{"compound": "gaseous GaMe2(nBu)⁻", "system": "doublet, anion of: butyldimethylgallium", "method": "ωB97X-D3(BJ)", "remark": "the ion is at best metastable", "net atomic charge of gallium in the Hirshfeld scheme [e]": 0.05, "stockholder (Hirshfeld) charge on each methyl ligand [e]": -0.34, "Hirshfeld charge on the butyl ligand [e]": -0.37, "net Hirshfeld spin population at the Ga site": 0.72, "Hirshfeld spin on each CH₃ ligand": 0.09, "Hirshfeld spin population on the butyl ligand": 0.10}